Task: estimate the HISS result for CrB-type GaLa (Cmcm).
Answer: near-Fermi-level density of states (DOS, window half-width ≈ 0.2 eV) 0.517 states/eV per atom and average band velocity magnitude at E_F 2.653 10⁵ m/s

Task: estimate the r²SCAN result for cubic Co2MnPb (Fm-3m) (+1.5% uniaxial deformation along [001], cell otherwise fixed).
Answer: near-Fermi-level density of states (DOS, window half-width ≈ 0.2 eV) 0.710 states/eV per atom, average band velocity magnitude at E_F 3.737 10⁵ m/s, spin polarisation near the Fermi level -31.86 %, largest atomic spin magnetic moment 3.618 μ_B, total energy per atom referenced to zero strain 2.013 meV per atom and uniaxial stress σ (positive in tension) 2.784 GPa

Task: estimate the GGA-PBEsol result for hexagonal Bi2Mn6P (P-62m) (ferromagnetic order).
Answer: near-Fermi-level density of states (DOS, window half-width ≈ 0.2 eV) 0.642 states/eV per atom, spin polarisation near the Fermi level -41.45 % and largest atomic spin magnetic moment 2.874 μ_B

Task: estimate the DFT-LDA result for tetragonal AlTa (P4/mmm).
Answer: near-Fermi-level density of states (DOS, window half-width ≈ 0.2 eV) 0.395 states/eV per atom and average band velocity magnitude at E_F 5.654 10⁵ m/s